We ran r²SCAN50 on the neutral H interstitial (H(i)) in triclinic AuO8RbS2 (P-1, no. 2) (supercell size: 36 atoms) and found that its calculated electronic gap between occupied and empty levels is 5.730 eV, its M_tot per cell is 1 Bohr magnetons and its max. atomic spin moment ms is 0.651 Bohr magnetons.

When the (11-20) surface of SrAl2H2 (P-3m1) (9.0 Å film) is calculated with HSE06 (remark: doubtful: it includes the strain energy of another functional's geometry), the surface formation energy is 1.19 J m-2.

When the rhombohedral CoIrNi2Sc4 (11-20) surface (R-3m, no. 166) (film thickness 4.4 Å) is calculated with HSE06, the vacuum work function is 3.37 eV.

When Si incorporated on the Al sublattice (SiAl) (site 2 of 5) in tetragonal Al7La2Mg (P-4m2, no. 115) (1 of 28 replaced) is calculated with PBEsol, the electronic density of states near the Fermi level (within about 0.4 eV) is 0.475 states/eV per atom.